{"compound": "Hf2Pt2S3Se5", "space_group": "Cm", "method": "HSE06+D3", "cell volume per atom [Å^3/atom]": 22.3}
{"compound": "HfZrO4", "space_group": "I41/a", "method": "HSE06", "cell volume per atom [Å^3/atom]": 11.0}
{"compound": "La2SbSe", "space_group": "R-3m", "method": "r2SCAN", "cell volume per atom [Å^3/atom]": 31.8}
{"compound": "BiAuF6", "space_group": "Immm", "method": "PBEsol", "cell volume per atom [Å^3/atom]": 20.1}
{"compound": "In3GaAlAsSb4", "space_group": "Pm", "method": "r2SCAN", "cell volume per atom [Å^3/atom]": 31.5}
{"compound": "YNp3Sb4", "space_group": "Pm-3m", "method": "r2SCAN", "cell volume per atom [Å^3/atom]": 31.6}
{"compound": "Ba4Pt8AsP3", "space_group": "C222", "method": "OFR2", "cell volume per atom [Å^3/atom]": 26.1}
{"compound": "CuAgGeS3", "space_group": "P1", "method": "PET-OMAD-S (machine-learned potential)", "cell volume per atom [Å^3/atom]": 19.6}
{"compound": "Ir2RhPt12", "space_group": "I4/m", "method": "vdW-DF2", "cell volume per atom [Å^3/atom]": 17.0}
{"compound": "FePdNi3", "space_group": "P-1", "method": "EAM (force field)", "cell volume per atom [Å^3/atom]": 12.0}
{"compound": "NbPtGe", "space_group": "Pnma", "method": "PBEsol", "cell volume per atom [Å^3/atom]": 15.7}
{"compound": "ScCr3W2", "space_group": "Cm", "method": "PET-OMat-S (machine-learned potential)", "cell volume per atom [Å^3/atom]": 14.5}